Simulation summary

compound, space group, theory, result
ordered Mg0.5Zn0.5Al2S4, "F-43m, #216", PBEsol, arithmetic mean of the Voigt and Reuss shear moduli 40.07 GPa; Hill Young's modulus EH 104.5 GPa; maximum phonon frequency at Γ (simulation cell) 435.6 cm-1; ΔH_mix relative to ZnAl2S4 (Fd-3m) and MgAl2S4 (Fd-3m) 2.915 meV per atom; Poisson's ratio νH in the Hill approximation 0.304; aggregate compressional wave velocity VP 6.931 km/s
In3Al2GaS2Se4, "Cm, #8", SevenNet-l3i5+D3(BJ) (machine-learned potential), arithmetic mean of the Voigt and Reuss shear moduli 11.76 GPa; Hill Young's modulus EH 30.81 GPa; maximum phonon frequency at Γ (simulation cell) 373.5 cm-1; ΔH_mix relative to In3Ga3S2Se4 (Cm) and In3Al3S2Se4 (Cm) -4.120 meV per atom